Calculated properties

## Rh<sub>2</sub>CrTe<sub>4</sub> (C2/m, #12), (110) face, film 11.3 angstroms in thickness
DFT-PBEsol results
vacuum work function: 4.78 eV

## Mo<sub>2</sub>NbTa<sub>2</sub>S<sub>10</sub> (Cm, #8), atomically thin sheet, 1 layer thick
rVV10 results
vacuum work function: 6.01 eV